orthorhombic CuCr<sub>2</sub>V<sub>6</sub>Ti<sub>6</sub> in Fmmm was studied in MACE-MPA-0 (machine-learned potential) (remark: doubtful: the cell and its end members may not have kept one structure), where its enthalpy of mixing ΔH<sub>mix</sub> from the I4/mmm end members Ti<sub>2</sub>V<sub>2</sub>Cu and Ti<sub>2</sub>V<sub>2</sub>Cr equals 3.295 meV per atom. orthorhombic Cu<sub>2</sub>CrV<sub>6</sub>Ti<sub>6</sub> in Fmmm was studied in optPBE-vdW (remark: doubtful: it includes the strain energy of another functional's geometry), where its enthalpy of mixing ΔH<sub>mix</sub> from the I4/mmm end members Ti<sub>2</sub>V<sub>2</sub>Cu and Ti<sub>2</sub>V<sub>2</sub>Cr equals 2.341 meV per atom.